[HSE] Ba₂Rh(110) surface (P4₂/mnm), d_slab = 10.1 Å: theoretical energy band gap = 0.0 eV
[r²SCAN] Rb2ZnGe (Cmcm), (010) surface, 11.8 Å film: theoretical energy band gap = 0.0 eV
[HSE03+SOC] Pt4CuSn (C2/m): theoretical energy band gap = 0.0 eV
[HSEsol] Ca₂PdH₄ (I4/mmm): theoretical energy band gap = 0.6 eV